Computed values

When orthorhombic Sc3AuGa2AlGe2 [Amm2] is calculated with PBEsol, the electrical resistivity at 300 K is 81.9 micro-ohm cm.
We ran LDA on Co3NCl2I [Pm] (remark: doubtful: it includes the strain energy of another functional's geometry) and found that its formation energy from the elements is -0.32 eV atom⁻¹.
We ran HSE06 on rhombohedral InAlS3 [R3c] (ε_[0001] = -4.5%, uniaxial) and found that its calculated lowest direct bandgap is 2.839 eV.
When hexagonal LiSr2CuBi2 [P-6m2] is calculated with PET-MAD-S 1.6 (machine-learned potential) (remark: without LO-TO splitting), the highest Γ-point phonon frequency is 373 cm-1.
When trigonal Cd2Al2S2Se3 [P-3m1] is calculated with PBEsol+D3(BJ), the elastic stiffness coefficient c13 is 28.24 GPa, the elastic stiffness coefficient c33 is 73.26 GPa, the elastic stiffness coefficient c44 is 16.93 GPa and the νH is 0.308.
We ran GAM on MgCuAl [Cmcm] (remark: doubtful: it relaxed to a cell whose proportions differ from the given one's by over 8%) and found that its V/N is 16.0 Å^3/atom.
We ran HSE12s on YCoGe [P4/nmm] and found that its average DOS within approximately ±0.4 eV of the Fermi level is 0.280 states/eV per atom.
We ran r2SCAN+D4 on rhombohedral Au8SF6 [R-3] and found that its V/N is 16.0 Å^3/atom.
When rhombohedral molybdenum triboride [R-3m] is calculated with r2SCAN+SOC, the formation energy from the elements is -0.33 eV atom⁻¹.
We ran r²SCAN on ScTiAg [P4/nmm] and found that its V/N is 19.2 Å^3/atom.
We ran optB88-vdW on tetragonal Cu2NiAl3 [P4/mmm] and found that its lowest zone-center optical phonon frequency (negative if imaginary) is 109.0 cm-1.
We ran r²SCAN on rhombohedral Pt4Ag [R-3m] (remark: without LO-TO splitting) and found that its highest Γ-point phonon frequency is 176 cm-1.
When SrPd2Ga [R-3m] is calculated with r²SCAN, the V/N is 22.0 Å^3/atom.
We ran r²SCAN on rhombohedral ordered MgSe0.5Te0.5 [R3m] and found that its V/N is 29.8 Å^3/atom.
When cubic Ga4P3Bi [P-43m] is calculated with GFN1-xTB (tight binding), the V/N is 25.8 Å^3/atom.
We ran rigid-ion Morse (force field) on Mg3ZnO4 [Cmmm] (+1.2% biaxial strain in the (001) plane) and found that its E_strained − E_unstrained is 2.887 meV/atom and its average of the two in-plane principal stresses (tension taken as positive) is 4.030 GPa.
When tetragonal CaPtSn2Si [I4mm] is calculated with PET-OMat-S (machine-learned potential), the bulk modulus B0 is 71 GPa.
When rhombohedral ordered In0.4Al0.6N [R3m] (under 15 GPa) is calculated with r²SCAN (remark: without LO-TO splitting), the highest Γ-point phonon frequency is 922 cm-1.
When cubic Ta3W5 [Im-3m] is calculated with PET-OMat-S (machine-learned potential), the V/N is 16.8 Å^3/atom.
We ran sX-LDA on rhombohedral CdPb3S3Se [R3m] and found that its calculated lowest direct bandgap is 0.824 eV.
When hexagonal Ti4MgC2P [P-6m2] is calculated with PBEsol (remark: without LO-TO splitting), the highest Γ-point phonon frequency is 622 cm-1.
We ran r²SCAN on monoclinic ordered Pb2SnSTe0.5Se1.5 [C2] and found that its V/N is 29.0 Å^3/atom.
We ran PBEsol on BaNiSn3 [I4mm] (on the lattice of SrNiSn3) and found that its ρ0 × λ (∥ c) is 24.45 10⁻¹⁶ Ω m².
When LuTiAl6 [P-6m2] is calculated with r²SCAN, the mass per unit volume is 4.744 g/cm³, the mean nearest-neighbour distance is 2.795 Å, the cell parameter a is 5.761 Å, the lattice parameter c is 4.686 Å and the ⟨d⟩ from the Lu site to its 12 NNs is 2.909 Å.
We ran r2SCAN-L on rhombohedral Y2N [R-3m] and found that its V/N is 20.9 Å^3/atom.
When FeIr3 [P4/mmm] is calculated with BLYP, the average DOS within approximately ±0.4 eV of the Fermi level is 1.127 states/eV per atom and the maximum local spin moment is 2.816 μB.
When rhombohedral ordered ZrS0.5Se0.5Te [R3m] is calculated with PBEsol (remark: doubtful: the gap is so narrow that the bands may be inverted), the hole effective mass (harmonic mean over directions) is 0.500 mₑ.
When trigonal Sn2GeSi9 [P3m1] (+2.4% strain along [0001], no Poisson relaxation) is calculated with PBEsol, the lowest zone-center optical phonon frequency (negative if imaginary) is 38.67 cm-1.
When tetragonal Mg2WAu3 [P4/mmm] is calculated with PBEsol, the bulk modulus B0 is 134 GPa.
We ran PET-OMAD-S (machine-learned potential) on tetragonal Zr4AlGe [I422] (remark: without LO-TO splitting) and found that its highest Γ-point phonon frequency is 310 cm-1.
When tetragonal MgTlSb [P4/nmm] is calculated with r²SCAN (remark: without LO-TO splitting), the highest Γ-point phonon frequency is 231 cm-1.
When monoclinic In3AlNP3 [Cm] (+1.8% [001]/[010] shear strain) is calculated with GFN1-xTB (tight binding), the lowest zone-center optical phonon frequency (negative if imaginary) is 42.30 cm-1.